Q: What does r2SCAN meta-GGA give for Ti2TaRh3 [P4/mmm]?
A: The DOS within ~0.4 eV of E_F is 0.931 states/eV per atom.

Task: estimate the HSE06 hybrid DFT result for neutral interstitial Sn in monoclinic Ba3Zn2Sn2 [C2/m] (28 atoms/cell).
Answer: DOS within ~0.4 eV of E_F 0.458 states/eV per atom